When a gadolinium substitutional on molybdenum in 2H-MoTe2 (space group P63/mmc, no. 194) is calculated with DD-RSH-CAM, the distance from the Gd atom to its nearest neighbour, Te (charge -3) is 2.93 Å and the displacement of the Gd atom from the lattice site (charge -3) is 0.00 Å.